First-principles data

CCSD(T)-corrected RPA+rSE//r2SCAN+rVV10 predicts that GaMe3 adsorbed on amorphous SiO2 with 4.1 OH per nm² (coverage 0.69 per nm², intact) (remark: not checked against measurements; the cluster correction is less sure than usual; one small patch, and a learned potential made the glass; the surface is metastable, as it has a lower form) has an adsorption energy (negative if bound) of -0.67 eV.